According to HSE06-D3(BJ)//r²SCAN+rVV10, the etch step (*O)2SiF2 + PF3(g) → (*O)SiF3 + *OPF2 (PF3 breaking the Si-O back bond; once the site has reacted with 1 HF) on a-SiO2 surface with OH coverage of 4.1 nm⁻² (Si site with initial bond lengths Si-F 1.57, 1.58 Å and Si-O 1.60, 1.61 Å, breaking the 1.61 Å bond, 1.45 nm² cell) (remark: r2SCAN+rVV10 missed its lab check on barriers; one patch of a glass that a learned potential made; one site of one small amorphous model; the surface is metastable, as it has a lower form) has an activation barrier (from the adsorbed state) of 2.20 eV, a transition-state energy (relative to the separated reactants) of 1.62 eV, a reverse barrier of 1.88 eV and an overall barrier (largest rise from any state to a later one) of 2.20 eV.